Calculated properties

TaB (Cmcm), +1.5% shear strain between [100] and [010] / DFT (r2SCAN) / mean distance to the closest neighbouring atom: 2.138 Å / shortest bond length from B to its first coordination sphere: 1.891 Å / first-shell B bond distance (max.): 1.891 Å
Mg4Se3O (P-43m), on the lattice of Mg4Te3O / hybrid DFT (HSE06) / mean distance to the closest neighbouring atom: 2.401 Å / mean distance d_avg of the 4 nearest atoms from the Se site: 2.713 Å